{"compound": "Ta2Nb2AsN3", "space_group": "Pmm2", "method": "DFT (r2SCAN)", "longest distance from N to its first shell of neighbours [Å]": 2.315}
{"compound": "L12 Pt₃Ag", "space_group": "Pm-3m", "system": "-1.6% uniaxial strain parallel to [001]", "method": "WC", "mean Fermi velocity [10⁵ m/s]": 4.208}
{"compound": "Li2TeSeO6F2", "space_group": "Cm", "method": "r²SCAN+D4", "highest zone-centre vibration of the computed cell [cm⁻¹]": 998.6, "energy of mixing from LiSeO3F and LiTeO3F in the C2/m structure [meV/atom]": 3.402}
{"compound": "Nb₅WC₃", "space_group": "P3m1", "method": "DFT-PBEsol", "phonon-limited resistivity at 300 K [μΩ cm]": 24.0}